DFT results

| Crystal | Symmetry | System | Functional | Remark | Result |
|---|---|---|---|---|---|
| (010) In2 N3 Sc1 surface | Immm | thickness t = 11.6 Å | r2SCAN | - | surface energy σ 1.02 J m⁻² |
| H1 Lu1 O1 Se1 | P2$_{1}$/m | - | AM05 | - | calculated E$_{g}$ (direct) 2.779 eV |
| (100) sodium nickel dioxide surface | Pmmn | thickness t = 5.6 Å | r2SCAN | - | average nearest-neighbor distance 1.959 Å; height difference between the highest and lowest nuclei in the film 4.418 Å; minimum distance between any two atoms 1.779 Å |
| Ba3Au4Cu2 | C2/m | - | PBEsol | - | elastic Debye temperature θ$_{D}$ 167.9 K |
| La3CoGa3Ge2 | P-62m | (10-10) surface, 18.6 Å film | SOGGA | - | net magnetic moment μ 0.02 μB/atom |
| Mg1 Sc1 Zr1 | P4/nmm | - | PBEsol | - | bulk modulus B 59 GPa |
| Cl6 In2 K1 Y1 | R3 | Y-site Ti, 1/4 substitution | PBEsol | - | substitution energy E$_{sub}$ 3.07 eV |
| (11$\bar{2}$0) Co1 Cu1 Sn4 surface | R$\bar{3}$m | thickness t = 8.8 Å | r2SCAN | doubtful | near-Fermi-level density of states (DOS, window half-width ≈ 0.2 eV) 0.359 states/eV per atom |